Simulation summary

crystal & space group & theory & result \\
\hline
tetragonal CaFe₂Al₂B & P4/mmm & r²SCAN & enthalpy of formation -0.18 eV atom⁻¹ \\
rhombohedral RbTl₂InCl₆ & R-3 & r2SCAN+rVV10 & CBM effective mass 5.10 m₀ \\
monoclinic BaLaCl₄ & C2/c & r2SCAN+rVV10 & small-sphere absorption in water over the 400–700 nm range 13 μm²/μm³; small-sphere absorption in water over the 700–1350 nm range 7.4 μm²/μm³ \\
hexagonal LaRhPdSn & P-6m2 & r²SCAN & computed band gap 0.00 eV \\